TaMoN2 (space group P-6m2) / RPBE / volume per atom 10.6 Å³ per atom